Simulation summary

* MgBeTe2 in I-42d, tetragonal: the study of doping limits (r2SCAN, against HSE06's band edges) n-type pinning energy below the CBM 0.62 eV, Fermi-level limit for hole doping, measured upward from the top of the valence band -0.29 eV, min(n-type doping limit below CBM, p-type doping limit above VBM) -0.29 eV